Simulation summary

Ti4GeN3 (#194) / r²SCAN+DMFT at 600 K, paramagnetic / correlation-induced mass enhancement calculated with DMFT: 1.16 / DMFT Sommerfeld coefficient per mole of formula units: 10.1 mJ/(mol K²) / instantaneous local moment from dynamical mean-field theory: 1.52 Bohr magnetons / long-time local moment from DMFT: 0.12 Bohr magnetons / gap in the paramagnetic DMFT spectral function: 0.0 eV
CrNb12O9 (#107), double counting: following, bands: pbesol, kelvin: 600 / PBEsol+DMFT at 600 K / smaller of the magnetic-ion shares of the valence and conduction band edge states in DMFT, taken as 0 when no gap exists or a wide band sets it: 0.00 %
La2PtO5 (C2/c) / DFT-r2SCAN / heat of formation: -2.57 eV per atom
LiCd2InTe4 (#121), (101) surface / DFT-r2SCAN / surface formation energy: 0.35 J/m²
AuBi2S (#123), no spin / r²SCAN+rVV10 / D_calc: 10.84 g/cm^3 / cohesive energy Ec: 3.08 eV per atom / DOS at the Fermi level: 0.584 per eV per atom
Mn5SiO12 (#65) / r²SCAN+U / heat of formation: -2.01 eV per atom
half-Heusler YNiSb, type: ZrBeSi / derived from the RPA on a second structure type (on r²SCAN's orbitals) / absolute RPA energy difference relative to the ZrBeSi-type structure: 95 meV per atom
FeScGeSe5 (#2) / r²SCAN+rVV10 / cell volume per atom: 24.7 Å3/atom